DFT (r2SCAN) gives a (100)-oriented surface of Cd$_5$SeTe$_4$ (I-4m2) (thickness t = 9.1 Å) an electron affinity of 3.87 eV. HISS gives the (010) surface of Pb4SSe3 (C2/m) (10.7 Å film) an electron affinity of 4.09 eV. hybrid DFT (HSE06) gives a (100)-oriented surface of SrCaGe (P4/nmm) (thickness t = 17.1 Å) an electron affinity of 2.47 eV. DFT-PBEsol gives a (11-20) film of In$_4$P$_3$Sb (parent-cubic {110} orientation, thickness of about 11 Å, with replacement of the outermost antimony by bismuth) an electron affinity of 4.03 eV. HISS+SOC predicts that a (11-20)-oriented surface of HgBiAs (P3m1) (thickness t = 4.1 Å) (remark: doubtful: this k-mesh is coarse for a metal) has an electron affinity of 4.11 eV. DFT-PBEsol predicts that the (11-20) surface of InCuGa2O4 (P-6m2) (4.5 Å film) has an electron affinity of 4.22 eV. DFT (LDA) predicts that the (11-20) surface of MgS2 (R-3m) (5.9 Å film) has an electron affinity of 4.02 eV. HISS predicts that the (010) surface of Ga2V2O7 (C2/m) (4.3 Å film) (remark: doubtful) has an electron affinity of 4.23 eV. hybrid DFT (HSE06) predicts that a (010)-oriented surface of InGa$_3$N$_2$As$_2$ (Cm) (thickness t = 5.4 Å) has an electron affinity of 4.32 eV. TM gives a (100)-oriented surface of BaSrCdAs$_2$ (Cmc2$_1$) (thickness t = 4.5 Å) an electron affinity of 1.62 eV. DFT-PBEsol gives the (110) surface of CsKSiH6 (F-43m) (5.7 Å film) an electron affinity of 1.93 eV. DFT-PBEsol gives a sheet of ZnMoO$_4$ (zinc molybdate) an electron affinity of 4.63 eV. WC gives the (100) surface of LiYS2 (I41/amd) (10.8 Å film) an electron affinity of 3.25 eV. DFT-PBEsol predicts that a (100)-oriented surface of CsNaPo (P4/nmm) (thickness t = 13.4 Å) has an electron affinity of 2.44 eV. DFT (r2SCAN) predicts that a (010)-oriented surface of BaNiF$_4$ (barium nickel fluoride) (Cmc2$_1$) (thickness t = 21.6 Å) has an electron affinity of 4.04 eV. DFT (LDA) gives the (110) surface of Pb4SnSSe4 (I4/m) (13.5 Å film) an electron affinity of 3.95 eV. WC predicts that a sheet of Hf$_2$PtSe$_4$Te$_2$ (remark: doubtful) has an electron affinity of 4.74 eV. hybrid DFT (HSE06) predicts that a (010)-oriented surface of CaAuBiSe$_3$ (P2$_1$/m) (thickness t = 6.0 Å) has an electron affinity of 2.93 eV. DFT (LDA) predicts that a (11-20)-oriented surface of Ba$_2$Ag$_2$AsSb (P-6m2) (thickness t = 9.4 Å) has an electron affinity of 3.33 eV. DFT (LDA) gives a (110)-oriented surface of β-cristobalite-type germanium dioxide (I-42d) (thickness t = 5.4 Å) an electron affinity of 5.77 eV. HISS gives a sheet of UB2O6 an electron affinity of 3.83 eV. hybrid DFT (HSE06) predicts that a (010)-oriented surface of Fr$_4$RbBr$_5$ (Immm) (thickness t = 3.6 Å) has an electron affinity of 1.34 eV. hybrid DFT (HSE06) gives a (11-20)-oriented surface of In$_2$Al$_2$N$_3$P (P3m1) (thickness t = 5.1 Å) an electron affinity of 3.99 eV. TASK predicts that a (11-20)-oriented surface of CaHSBr (P6$_3$mc) (thickness t = 10.8 Å) has an electron affinity of 0.81 eV. HISS gives a (001)-oriented surface of Cd$_2$SSe (Pmmn) (thickness t = 7.8 Å) an electron affinity of 4.61 eV. hybrid DFT (HSE06) predicts that a (100)-oriented surface of CaO$_2$ (calcium peroxide) (Pna2$_1$) (thickness t = 10.5 Å) has an electron affinity of 1.21 eV. HISS gives a (11-20) film of BaMoF6 (about 11 Å thick (on the ordered crystal's own axes), with H for the outermost F) an electron affinity of 4.98 eV. r2SCAN+rVV10+SOC predicts that a sheet of Zr$_4$SnSe$_{10}$ has an electron affinity of 5.42 eV. r2SCAN-L gives a sheet of SnZnSe$_2$ (P6$_3$mc) (2L) (remark: doubtful) an electron affinity of 5.51 eV. HSEsol gives a (010)-oriented surface of MgCdHgTe$_3$ (Cm) (thickness t = 4.6 Å) an electron affinity of 3.29 eV. N12 gives the (11-20) surface of Mg2Zn3S4Te (R3m) (3.9 Å film) an electron affinity of 3.06 eV. DFT-PBEsol gives a (11-20)-oriented surface of KLiS (P6$_3$/mmc) (thickness t = 6.2 Å) an electron affinity of 2.09 eV.